First-principles data

Task: estimate the RPBE result for bismuth grain-boundary diffusion along the CSL Σ5 (310)[001] symmetric tilt boundary in face-centred cubic rhodium (remark: the same calculation in r2SCAN missed its lab check).
Answer: ΔE_sub of Bi relative to the most stable Bi state there 0.00 eV, energy of substitutional Bi paired with an Rh-site vacancy, relative to the lowest-energy Bi state there 0.43 eV and Bi interstitial(cy) energy relative to the Bi ground-state configuration there 0.87 eV